At the PBEsol level, InGaSe3 [Cc] (remark: without LO-TO splitting) shows an ω_max(Γ) of 267 1/cm.